Task: estimate the r²SCAN result for the B4 Be1 Cr1 Nb2 V5(100) surface [#124] (NSP calculation).
Answer: surface energy σ 3.50 J/m2

Task: estimate the r²SCAN result for the Ba5 Nb2 Rb1 Te10(301) surface [#97].
Answer: surface energy σ 0.32 J/m2

Q: What does r²SCAN give for the As1 Ga2 Ni3(211) surface [#31] (NSP calculation)?
A: The surface energy σ is 1.46 J/m2.

Task: estimate the r²SCAN result for the BaC₃P₃O₉NH₁₀(010) surface [#2].
Answer: surface energy σ 0.28 J/m2

Task: estimate the r2SCAN+rVV10 result for the (010) surface of La2SbTe2 [Ibam].
Answer: surface energy σ 0.52 J/m2

Q: What does r²SCAN give for the Ge1 Ni2 V1(101̄0) surface [#194]?
A: The surface energy σ is 2.06 J/m2.

Task: estimate the r²SCAN result for the (111) surface of Ca5LaCo6N6 [C222].
Answer: surface energy σ 1.49 J/m2

Task: estimate the r²SCAN result for the O4 Ru1 W1(001) surface [#113].
Answer: surface energy σ 1.59 J/m2

Q: What does r²SCAN give for the Hf1 Zn3(0001) surface [#164]?
A: The surface energy σ is 1.57 J/m2.

Q: What does GGA-PBEsol give for the Ni9 Sn1(001) surface [#123]?
A: The surface energy σ is 1.92 J/m2.

Task: estimate the r²SCAN result for the (001) surface of Cs2NiAs2 [Pmma] (no spin).
Answer: surface energy σ 0.09 J/m2

Q: What does r2SCAN+rVV10 give for the Cd1 Na4 O3(101) surface [#44] (remark: may be polar)?
A: The surface energy σ is 0.73 J/m2.